With rev-vdW-DF2, we obtain for YOsGe3 (I4mm) a formation energy from the elements of -0.3 eV atom⁻¹.